Calculated properties

vdW-DF2 gives CaAsP [Pm] (remark: doubtful: the cells may differ in a second way, such as a distortion that only some of them made, so their differences needn't come from the stated change) an energy of mixing from CaAs2 and CaP2 in the P21/m structure of 25.04 meV/atom.